With r2SCAN, we obtain for CoNbO4 (C2/m) a shear modulus μ of 81 GPa and an elastic modulus (E) of 212 GPa. With r2SCAN, we obtain for neutral V_Nb in Ga3Nb2 (Fdd2) (Nb-rich conditions) a formation enthalpy of 1.12 eV. Calculations on CdBa2Te3 (Pnma) with HSE06 yield a HSE06 hole complexity factor of 0.9, a smallest principal hole effective mass (HSE06) of 0.46 m0, a HSE06 hole effective mass along the heaviest direction of 1.37 m0, a minimum vertical separation between the two highest valence bands near the VBM (HSE06) of 0.09 eV, an assured hole complexity factor calculated with the HSE06 hybrid functional of 0.9 and an assured m*_DOS,h (HSE06) of 0.61 m0. Calculations on Tl2TeS4 (C2/m) with r2SCAN+rVV10 (remark: no self-trapped carrier was found) yield a self-trapping energy EST of a hole of 0.00 eV.